Relaxed structures from a DFT study of Ir(CH2CHCHCH2)Cp adsorbed on Ir(111) precovered with 7.4 O per nm²

They can include metastable forms and reference structures, such as a clean host or a free molecule. Learned potentials proposed many of the starting structures, and made any amorphous part.

A slab (C9H11Ir151O12), relaxed in rev-vdW-DF2 with the first 100 atoms held:
183
Lattice="13.643 0 0 -6.8215 11.8152 0 0 0 32.5" pbc="T T F"
Ir 1.364 0.788 6
Ir 4.093 0.788 6
Ir 6.821 0.788 6
Ir 9.55 0.788 6
Ir 12.279 0.788 6
Ir 0 3.151 6
Ir 2.729 3.151 6
Ir 5.457 3.151 6
Ir 8.186 3.151 6
Ir 10.914 3.151 6
Ir -1.364 5.514 6
Ir 1.364 5.514 6
Ir 4.093 5.514 6
Ir 6.822 5.514 6
Ir 9.55 5.514 6
Ir -2.729 7.877 6
Ir 0 7.877 6
Ir 2.729 7.877 6
Ir 5.457 7.877 6
Ir 8.186 7.877 6
Ir -4.093 10.24 6
Ir -1.364 10.24 6
Ir 1.364 10.24 6
Ir 4.093 10.24 6
Ir 6.822 10.24 6
Ir 0 0 8.228
Ir 2.729 0 8.228
Ir 5.457 0 8.228
Ir 8.186 0 8.228
Ir 10.914 0 8.228
Ir -1.364 2.363 8.228
Ir 1.364 2.363 8.228
Ir 4.093 2.363 8.228
Ir 6.822 2.363 8.228
Ir 9.55 2.363 8.228
Ir -2.729 4.726 8.228
Ir 0 4.726 8.228
Ir 2.729 4.726 8.228
Ir 5.457 4.726 8.228
Ir 8.186 4.726 8.228
Ir -4.093 7.089 8.228
Ir -1.364 7.089 8.228
Ir 1.364 7.089 8.228
Ir 4.093 7.089 8.228
Ir 6.821 7.089 8.228
Ir -5.457 9.452 8.228
Ir -2.729 9.452 8.228
Ir 0 9.452 8.228
Ir 2.729 9.452 8.228
Ir 5.457 9.452 8.228
Ir 0 1.575 10.456
Ir 2.729 1.575 10.456
Ir 5.457 1.575 10.456
Ir 8.186 1.575 10.456
Ir 10.914 1.575 10.456
Ir -1.364 3.938 10.456
Ir 1.364 3.938 10.456
Ir 4.093 3.938 10.456
Ir 6.822 3.938 10.456
Ir 9.55 3.938 10.456
Ir -2.729 6.301 10.456
Ir 0 6.301 10.456
Ir 2.729 6.301 10.456
Ir 5.457 6.301 10.456
Ir 8.186 6.301 10.456
Ir -4.093 8.665 10.456
Ir -1.364 8.665 10.456
Ir 1.364 8.665 10.456
Ir 4.093 8.665 10.456
Ir 6.821 8.665 10.456
Ir -5.457 11.027 10.456
Ir -2.729 11.027 10.456
Ir 0 11.027 10.456
Ir 2.729 11.027 10.456
Ir 5.457 11.027 10.456
Ir 1.364 0.788 12.684
Ir 4.093 0.788 12.684
Ir 6.821 0.788 12.684
Ir 9.55 0.788 12.684
Ir 12.279 0.788 12.684
Ir 0 3.151 12.684
Ir 2.729 3.151 12.684
Ir 5.457 3.151 12.684
Ir 8.186 3.151 12.684
Ir 10.914 3.151 12.684
Ir -1.364 5.514 12.684
Ir 1.364 5.514 12.684
Ir 4.093 5.514 12.684
Ir 6.822 5.514 12.684
Ir 9.55 5.514 12.684
Ir -2.729 7.877 12.684
Ir 0 7.877 12.684
Ir 2.729 7.877 12.684
Ir 5.457 7.877 12.684
Ir 8.186 7.877 12.684
Ir -4.093 10.24 12.684
Ir -1.364 10.24 12.684
Ir 1.364 10.24 12.684
Ir 4.093 10.24 12.684
Ir 6.822 10.24 12.684
Ir 5.463 0.003 14.871
Ir 8.186 0.003 14.936
Ir 10.913 0.003 14.862
Ir 13.631 0.002 14.91
Ir 12.277 2.349 14.919
Ir 1.372 2.371 14.919
Ir 4.082 2.355 14.902
Ir 6.827 2.367 14.943
Ir 9.552 2.368 14.871
Ir -2.728 4.728 14.916
Ir -0.01 4.727 14.867
Ir 2.714 4.739 14.922
Ir 5.461 4.718 14.896
Ir 8.19 4.74 14.901
Ir -1.362 7.098 14.925
Ir 1.357 7.093 14.864
Ir 4.081 7.087 14.937
Ir 6.819 7.092 14.865
Ir 9.539 7.083 14.903
Ir 0.002 9.441 14.913
Ir 5.46 9.434 14.918
Ir -5.447 9.467 14.913
Ir -2.737 9.454 14.925
Ir 2.728 9.472 14.898
Ir -4.079 11.812 14.892
Ir 5.466 1.597 17.121
Ir 10.917 1.571 17.129
Ir -1.445 3.937 17.126
Ir 4.076 3.932 17.065
Ir 9.606 3.984 17.146
Ir -2.706 6.206 17.142
Ir -0.01 6.301 17.131
Ir 5.432 6.289 17.116
Ir 1.365 8.666 17.125
Ir 6.828 8.676 17.101
Ir -5.46 11.024 17.099
Ir 0.033 11.008 17.114
Ir 5.475 11.01 17.098
Ir -0.088 1.501 17.171
Ir 8.117 1.521 17.202
Ir 2.736 1.622 17.179
Ir 1.397 3.934 17.186
Ir 6.746 3.924 17.165
Ir 2.771 6.269 17.198
Ir 8.195 6.295 17.203
Ir -1.257 8.624 17.166
Ir 4.187 8.615 17.189
Ir -4.129 8.74 17.176
Ir -2.739 11.002 17.205
Ir 2.692 11.015 17.195
O 1.336 0.727 18.446
O -0.077 3.157 18.4
O 8.231 3.179 18.391
O -2.715 7.817 18.372
O 2.709 7.901 18.434
O 4.155 10.248 18.432
O 4.154 0.831 18.455
O 9.586 0.825 18.462
O 1.315 5.544 18.459
O 6.732 5.519 18.464
O 8.124 7.938 18.478
O -1.272 10.241 18.459
H 10.222 2.628 20.639
C -2.114 5.746 20.614
C 10.12 6.006 20.629
H -1.326 6.495 20.58
H -3.993 6.986 20.598
C 10.423 3.696 20.658
H -0.97 3.808 20.654
C -1.926 4.324 20.668
H 8.362 4.605 20.682
C 9.44 4.746 20.685
Ir 10.657 4.892 22.515
H -0.628 4.139 23.908
H 8.195 4.983 23.924
C -1.686 4.299 24.122
C 9.246 4.774 24.131
C -2.117 5.653 24.318
C 10.112 5.901 24.323
H -1.423 6.495 24.289
H -3.898 6.929 24.297
H 11.489 3.479 24.674
H 9.411 3.843 24.682

A slab (C9H11Ir151O12), relaxed in rev-vdW-DF2 with the first 100 atoms held:
183
Lattice="13.643 0 0 -6.8215 11.8152 0 0 0 32.5" pbc="T T F"
Ir 1.364 0.788 6
Ir 4.093 0.788 6
Ir 6.821 0.788 6
Ir 9.55 0.788 6
Ir 12.279 0.788 6
Ir 0 3.151 6
Ir 2.729 3.151 6
Ir 5.457 3.151 6
Ir 8.186 3.151 6
Ir 10.914 3.151 6
Ir -1.364 5.514 6
Ir 1.364 5.514 6
Ir 4.093 5.514 6
Ir 6.822 5.514 6
Ir 9.55 5.514 6
Ir -2.729 7.877 6
Ir 0 7.877 6
Ir 2.729 7.877 6
Ir 5.457 7.877 6
Ir 8.186 7.877 6
Ir -4.093 10.24 6
Ir -1.364 10.24 6
Ir 1.364 10.24 6
Ir 4.093 10.24 6
Ir 6.822 10.24 6
Ir 0 0 8.228
Ir 2.729 0 8.228
Ir 5.457 0 8.228
Ir 8.186 0 8.228
Ir 10.914 0 8.228
Ir -1.364 2.363 8.228
Ir 1.364 2.363 8.228
Ir 4.093 2.363 8.228
Ir 6.822 2.363 8.228
Ir 9.55 2.363 8.228
Ir -2.729 4.726 8.228
Ir 0 4.726 8.228
Ir 2.729 4.726 8.228
Ir 5.457 4.726 8.228
Ir 8.186 4.726 8.228
Ir -4.093 7.089 8.228
Ir -1.364 7.089 8.228
Ir 1.364 7.089 8.228
Ir 4.093 7.089 8.228
Ir 6.821 7.089 8.228
Ir -5.457 9.452 8.228
Ir -2.729 9.452 8.228
Ir 0 9.452 8.228
Ir 2.729 9.452 8.228
Ir 5.457 9.452 8.228
Ir 0 1.575 10.456
Ir 2.729 1.575 10.456
Ir 5.457 1.575 10.456
Ir 8.186 1.575 10.456
Ir 10.914 1.575 10.456
Ir -1.364 3.938 10.456
Ir 1.364 3.938 10.456
Ir 4.093 3.938 10.456
Ir 6.822 3.938 10.456
Ir 9.55 3.938 10.456
Ir -2.729 6.301 10.456
Ir 0 6.301 10.456
Ir 2.729 6.301 10.456
Ir 5.457 6.301 10.456
Ir 8.186 6.301 10.456
Ir -4.093 8.665 10.456
Ir -1.364 8.665 10.456
Ir 1.364 8.665 10.456
Ir 4.093 8.665 10.456
Ir 6.821 8.665 10.456
Ir -5.457 11.027 10.456
Ir -2.729 11.027 10.456
Ir 0 11.027 10.456
Ir 2.729 11.027 10.456
Ir 5.457 11.027 10.456
Ir 1.364 0.788 12.684
Ir 4.093 0.788 12.684
Ir 6.821 0.788 12.684
Ir 9.55 0.788 12.684
Ir 12.279 0.788 12.684
Ir 0 3.151 12.684
Ir 2.729 3.151 12.684
Ir 5.457 3.151 12.684
Ir 8.186 3.151 12.684
Ir 10.914 3.151 12.684
Ir -1.364 5.514 12.684
Ir 1.364 5.514 12.684
Ir 4.093 5.514 12.684
Ir 6.822 5.514 12.684
Ir 9.55 5.514 12.684
Ir -2.729 7.877 12.684
Ir 0 7.877 12.684
Ir 2.729 7.877 12.684
Ir 5.457 7.877 12.684
Ir 8.186 7.877 12.684
Ir -4.093 10.24 12.684
Ir -1.364 10.24 12.684
Ir 1.364 10.24 12.684
Ir 4.093 10.24 12.684
Ir 6.822 10.24 12.684
Ir 0.009 0.015 14.904
Ir 2.715 0.007 14.925
Ir 8.172 0.01 14.91
Ir 1.38 2.357 14.893
Ir 4.097 2.368 14.872
Ir 6.823 2.364 14.941
Ir 9.548 2.366 14.865
Ir 12.259 2.369 14.918
Ir -2.726 4.734 14.942
Ir 0.011 4.714 14.898
Ir 2.72 4.733 14.92
Ir 5.462 4.725 14.939
Ir 8.188 4.733 14.875
Ir -4.089 7.087 14.934
Ir -1.365 7.096 14.863
Ir 1.346 7.08 14.887
Ir 4.098 7.075 14.892
Ir 6.825 7.103 14.902
Ir 5.441 9.44 14.889
Ir 8.181 9.438 14.923
Ir -2.726 9.471 14.902
Ir 0.002 9.451 14.932
Ir 2.723 9.461 14.905
Ir -1.364 11.805 14.917
Ir 4.109 11.811 14.892
Ir 10.912 1.55 17.11
Ir -0.023 1.569 17.104
Ir 5.478 1.564 17.107
Ir 9.558 3.932 17.139
Ir 4.087 3.972 17.116
Ir -0.003 6.296 17.117
Ir 2.678 6.3 17.107
Ir 8.197 6.31 17.14
Ir 1.312 8.638 17.096
Ir -1.33 8.663 17.113
Ir -2.682 11.03 17.143
Ir 2.744 11.024 17.075
Ir 5.444 11.035 17.085
Ir 8.142 1.526 17.183
Ir 2.704 1.565 17.212
Ir -1.443 3.877 17.184
Ir 6.74 3.894 17.211
Ir 1.375 3.99 17.18
Ir -2.8 6.261 17.207
Ir 5.403 6.255 17.175
Ir -4.145 8.603 17.182
Ir 4.012 8.723 17.175
Ir 6.832 8.669 17.173
Ir 0.006 10.971 17.202
Ir -5.523 11.126 17.177
O -0.024 3.093 18.44
O 8.211 3.159 18.439
O -1.342 5.523 18.431
O 6.865 5.529 18.446
O -2.668 7.899 18.444
O 5.401 7.875 18.414
O -4.12 10.238 18.384
O 9.583 0.747 18.455
O 4.186 0.813 18.472
O 2.787 3.203 18.465
O 2.62 7.853 18.47
O 6.735 10.315 18.476
C -0.122 11.02 19.307
H 3.908 10.477 19.635
H -0.846 11.8 19.592
H -0.279 8.797 19.691
H 0.91 11.61 19.655
C -0.319 9.798 20.122
C 3.509 10.436 20.646
H 3.112 8.256 20.911
Ir 1.345 10.654 21.153
H 10.358 0.794 21.271
C 3.101 9.26 21.327
H 5.912 0.359 21.474
C -0.669 9.987 21.493
C 3.314 11.576 21.521
C -0.516 11.314 22.021
H -0.835 9.116 22.131
C 2.607 9.659 22.62
C 2.781 11.09 22.748
H -0.552 11.424 23.106
H 2.212 8.998 23.387
H 2.509 11.688 23.613

A slab (C9H11Ir151O12), relaxed in rev-vdW-DF2 with the first 100 atoms held:
183
Lattice="13.643 0 0 -6.8215 11.8152 0 0 0 32.5" pbc="T T F"
Ir 1.364 0.788 6
Ir 4.093 0.788 6
Ir 6.821 0.788 6
Ir 9.55 0.788 6
Ir 12.279 0.788 6
Ir 0 3.151 6
Ir 2.729 3.151 6
Ir 5.457 3.151 6
Ir 8.186 3.151 6
Ir 10.914 3.151 6
Ir -1.364 5.514 6
Ir 1.364 5.514 6
Ir 4.093 5.514 6
Ir 6.822 5.514 6
Ir 9.55 5.514 6
Ir -2.729 7.877 6
Ir 0 7.877 6
Ir 2.729 7.877 6
Ir 5.457 7.877 6
Ir 8.186 7.877 6
Ir -4.093 10.24 6
Ir -1.364 10.24 6
Ir 1.364 10.24 6
Ir 4.093 10.24 6
Ir 6.822 10.24 6
Ir 0 0 8.228
Ir 2.729 0 8.228
Ir 5.457 0 8.228
Ir 8.186 0 8.228
Ir 10.914 0 8.228
Ir -1.364 2.363 8.228
Ir 1.364 2.363 8.228
Ir 4.093 2.363 8.228
Ir 6.822 2.363 8.228
Ir 9.55 2.363 8.228
Ir -2.729 4.726 8.228
Ir 0 4.726 8.228
Ir 2.729 4.726 8.228
Ir 5.457 4.726 8.228
Ir 8.186 4.726 8.228
Ir -4.093 7.089 8.228
Ir -1.364 7.089 8.228
Ir 1.364 7.089 8.228
Ir 4.093 7.089 8.228
Ir 6.821 7.089 8.228
Ir -5.457 9.452 8.228
Ir -2.729 9.452 8.228
Ir 0 9.452 8.228
Ir 2.729 9.452 8.228
Ir 5.457 9.452 8.228
Ir 0 1.575 10.456
Ir 2.729 1.575 10.456
Ir 5.457 1.575 10.456
Ir 8.186 1.575 10.456
Ir 10.914 1.575 10.456
Ir -1.364 3.938 10.456
Ir 1.364 3.938 10.456
Ir 4.093 3.938 10.456
Ir 6.822 3.938 10.456
Ir 9.55 3.938 10.456
Ir -2.729 6.301 10.456
Ir 0 6.301 10.456
Ir 2.729 6.301 10.456
Ir 5.457 6.301 10.456
Ir 8.186 6.301 10.456
Ir -4.093 8.665 10.456
Ir -1.364 8.665 10.456
Ir 1.364 8.665 10.456
Ir 4.093 8.665 10.456
Ir 6.821 8.665 10.456
Ir -5.457 11.027 10.456
Ir -2.729 11.027 10.456
Ir 0 11.027 10.456
Ir 2.729 11.027 10.456
Ir 5.457 11.027 10.456
Ir 1.364 0.788 12.684
Ir 4.093 0.788 12.684
Ir 6.821 0.788 12.684
Ir 9.55 0.788 12.684
Ir 12.279 0.788 12.684
Ir 0 3.151 12.684
Ir 2.729 3.151 12.684
Ir 5.457 3.151 12.684
Ir 8.186 3.151 12.684
Ir 10.914 3.151 12.684
Ir -1.364 5.514 12.684
Ir 1.364 5.514 12.684
Ir 4.093 5.514 12.684
Ir 6.822 5.514 12.684
Ir 9.55 5.514 12.684
Ir -2.729 7.877 12.684
Ir 0 7.877 12.684
Ir 2.729 7.877 12.684
Ir 5.457 7.877 12.684
Ir 8.186 7.877 12.684
Ir -4.093 10.24 12.684
Ir -1.364 10.24 12.684
Ir 1.364 10.24 12.684
Ir 4.093 10.24 12.684
Ir 6.822 10.24 12.684
Ir 5.464 0.002 14.87
Ir 8.185 0.004 14.938
Ir 10.913 0.003 14.863
Ir 13.631 0.002 14.91
Ir 12.277 2.349 14.921
Ir 1.372 2.371 14.918
Ir 4.081 2.356 14.902
Ir 6.826 2.367 14.94
Ir 9.553 2.369 14.871
Ir -2.728 4.727 14.918
Ir -0.01 4.726 14.867
Ir 2.715 4.739 14.923
Ir 5.461 4.717 14.898
Ir 8.19 4.741 14.898
Ir -1.361 7.098 14.924
Ir 1.357 7.093 14.864
Ir 4.082 7.087 14.934
Ir 6.819 7.092 14.864
Ir 9.539 7.082 14.902
Ir 0 9.44 14.914
Ir 5.459 9.435 14.917
Ir -5.447 9.467 14.916
Ir -2.737 9.454 14.925
Ir 2.727 9.472 14.897
Ir -4.079 11.811 14.889
Ir 5.469 1.595 17.116
Ir 10.917 1.571 17.13
Ir -1.446 3.937 17.132
Ir 4.076 3.932 17.072
Ir 9.605 3.987 17.149
Ir -2.704 6.212 17.138
Ir -0.008 6.301 17.133
Ir 5.431 6.291 17.115
Ir 1.363 8.666 17.127
Ir 6.827 8.677 17.102
Ir -5.459 11.023 17.098
Ir 0.032 11.009 17.112
Ir 5.476 11.01 17.099
Ir -0.089 1.504 17.173
Ir 8.121 1.532 17.197
Ir 2.734 1.616 17.169
Ir 1.389 3.929 17.184
Ir 6.76 3.919 17.166
Ir 2.771 6.274 17.194
Ir 8.195 6.295 17.204
Ir -1.266 8.617 17.172
Ir 4.186 8.616 17.189
Ir -4.122 8.733 17.184
Ir -2.741 10.999 17.203
Ir 2.692 11.012 17.195
O -0.085 3.158 18.407
O 8.245 3.187 18.41
O -2.716 7.795 18.391
O 2.707 7.904 18.435
O 4.156 10.248 18.432
O 1.338 0.729 18.45
O 4.151 0.831 18.454
O 9.582 0.823 18.455
O 1.324 5.54 18.452
O 6.728 5.515 18.459
O 8.123 7.937 18.472
O -1.275 10.242 18.463
H 4.314 3.751 19.285
H 6.913 1.102 19.76
H 2.556 2.265 20.287
C 4.101 3.818 20.375
C 6.653 1.123 20.815
H 5.835 5.028 20.789
C 3.102 2.955 20.935
H -1.753 11.356 20.961
C 4.957 4.564 21.244
C 5.678 0.294 21.455
H 7.972 2.755 21.61
Ir 5.05 2.451 21.694
C 7.208 2.005 21.797
H 4.546 5.111 22.099
C 3.049 2.884 22.365
C 5.633 0.663 22.839
H 2.458 2.078 22.803
H 3.075 3.797 22.967
C 6.606 1.7 23.069
H 4.992 0.22 23.596
H 6.839 2.165 24.022

A slab (C9H11Ir151O12), relaxed in rev-vdW-DF2 with the first 100 atoms held:
183
Lattice="13.643 0 0 -6.8215 11.8152 0 0 0 32.5" pbc="T T F"
Ir 1.364 0.788 6
Ir 4.093 0.788 6
Ir 6.821 0.788 6
Ir 9.55 0.788 6
Ir 12.279 0.788 6
Ir 0 3.151 6
Ir 2.729 3.151 6
Ir 5.457 3.151 6
Ir 8.186 3.151 6
Ir 10.914 3.151 6
Ir -1.364 5.514 6
Ir 1.364 5.514 6
Ir 4.093 5.514 6
Ir 6.822 5.514 6
Ir 9.55 5.514 6
Ir -2.729 7.877 6
Ir 0 7.877 6
Ir 2.729 7.877 6
Ir 5.457 7.877 6
Ir 8.186 7.877 6
Ir -4.093 10.24 6
Ir -1.364 10.24 6
Ir 1.364 10.24 6
Ir 4.093 10.24 6
Ir 6.822 10.24 6
Ir 0 0 8.228
Ir 2.729 0 8.228
Ir 5.457 0 8.228
Ir 8.186 0 8.228
Ir 10.914 0 8.228
Ir -1.364 2.363 8.228
Ir 1.364 2.363 8.228
Ir 4.093 2.363 8.228
Ir 6.822 2.363 8.228
Ir 9.55 2.363 8.228
Ir -2.729 4.726 8.228
Ir 0 4.726 8.228
Ir 2.729 4.726 8.228
Ir 5.457 4.726 8.228
Ir 8.186 4.726 8.228
Ir -4.093 7.089 8.228
Ir -1.364 7.089 8.228
Ir 1.364 7.089 8.228
Ir 4.093 7.089 8.228
Ir 6.821 7.089 8.228
Ir -5.457 9.452 8.228
Ir -2.729 9.452 8.228
Ir 0 9.452 8.228
Ir 2.729 9.452 8.228
Ir 5.457 9.452 8.228
Ir 0 1.575 10.456
Ir 2.729 1.575 10.456
Ir 5.457 1.575 10.456
Ir 8.186 1.575 10.456
Ir 10.914 1.575 10.456
Ir -1.364 3.938 10.456
Ir 1.364 3.938 10.456
Ir 4.093 3.938 10.456
Ir 6.822 3.938 10.456
Ir 9.55 3.938 10.456
Ir -2.729 6.301 10.456
Ir 0 6.301 10.456
Ir 2.729 6.301 10.456
Ir 5.457 6.301 10.456
Ir 8.186 6.301 10.456
Ir -4.093 8.665 10.456
Ir -1.364 8.665 10.456
Ir 1.364 8.665 10.456
Ir 4.093 8.665 10.456
Ir 6.821 8.665 10.456
Ir -5.457 11.027 10.456
Ir -2.729 11.027 10.456
Ir 0 11.027 10.456
Ir 2.729 11.027 10.456
Ir 5.457 11.027 10.456
Ir 1.364 0.788 12.684
Ir 4.093 0.788 12.684
Ir 6.821 0.788 12.684
Ir 9.55 0.788 12.684
Ir 12.279 0.788 12.684
Ir 0 3.151 12.684
Ir 2.729 3.151 12.684
Ir 5.457 3.151 12.684
Ir 8.186 3.151 12.684
Ir 10.914 3.151 12.684
Ir -1.364 5.514 12.684
Ir 1.364 5.514 12.684
Ir 4.093 5.514 12.684
Ir 6.822 5.514 12.684
Ir 9.55 5.514 12.684
Ir -2.729 7.877 12.684
Ir 0 7.877 12.684
Ir 2.729 7.877 12.684
Ir 5.457 7.877 12.684
Ir 8.186 7.877 12.684
Ir -4.093 10.24 12.684
Ir -1.364 10.24 12.684
Ir 1.364 10.24 12.684
Ir 4.093 10.24 12.684
Ir 6.822 10.24 12.684
Ir 2.744 0.001 14.893
Ir 5.461 0.009 14.872
Ir 10.913 0.002 14.859
Ir 13.636 0.004 14.914
Ir 12.274 2.35 14.911
Ir 1.376 2.369 14.919
Ir 4.086 2.373 14.923
Ir 6.826 2.368 14.917
Ir 9.546 2.374 14.881
Ir -2.726 4.723 14.934
Ir -0.01 4.727 14.862
Ir 2.714 4.734 14.927
Ir 5.454 4.719 14.871
Ir 8.193 4.734 14.916
Ir -1.354 7.099 14.913
Ir 1.375 7.087 14.892
Ir 6.803 7.079 14.891
Ir 9.538 7.081 14.893
Ir 0.001 9.438 14.914
Ir 5.461 9.436 14.92
Ir -5.448 9.467 14.915
Ir -2.738 9.455 14.917
Ir 2.73 9.473 14.898
Ir 1.363 11.802 14.917
Ir 4.088 7.091 14.952
Ir 5.509 1.644 17.134
Ir 8.129 1.582 17.115
Ir 10.896 1.581 17.1
Ir -1.409 3.936 17.103
Ir 4.09 3.914 17.12
Ir 6.863 3.864 17.13
Ir -2.686 6.244 17.11
Ir -0.032 6.306 17.123
Ir 8.213 6.29 17.142
Ir 1.357 8.693 17.121
Ir 6.822 8.675 17.102
Ir -5.46 11.023 17.1
Ir 0.025 11.015 17.106
Ir 5.47 11.027 17.098
Ir -0.102 1.509 17.178
Ir 2.749 1.638 17.176
Ir 1.36 3.897 17.197
Ir 9.582 3.978 17.154
Ir 2.712 6.301 17.233
Ir 5.457 6.316 17.214
Ir -1.279 8.629 17.161
Ir -4.121 8.739 17.181
Ir 4.179 8.679 17.196
Ir -2.735 11.005 17.199
Ir 2.676 11.049 17.2
O 1.35 0.731 18.433
O 4.181 0.843 18.434
O -0.092 3.134 18.439
O 6.85 5.405 18.432
O -2.72 7.819 18.404
O 2.694 7.973 18.439
O 9.515 0.891 18.453
O 4.124 5.403 18.475
O 1.252 5.526 18.453
O 8.132 7.917 18.46
O -1.276 10.244 18.458
O 4.16 10.301 18.456
H 8.677 3.247 19.545
C 9.563 3.89 19.587
H 11.192 2.34 19.881
C 10.857 3.366 20.008
H 8.665 5.932 20.04
C 9.519 5.264 20.106
C -2.01 4.436 20.544
C -2.829 5.627 20.564
H -0.962 4.377 20.828
H -2.514 6.622 20.864
Ir 9.98 4.09 21.931
H 7.987 2.37 23.038
H 7.43 4.808 23.018
H 10.377 1.669 23.395
C 8.718 3.111 23.374
C 8.417 4.508 23.373
C 10.085 2.709 23.549
H -1.545 3.507 23.654
C 11.041 3.771 23.738
H 8.843 5.176 24.127
H 10.845 4.576 24.453
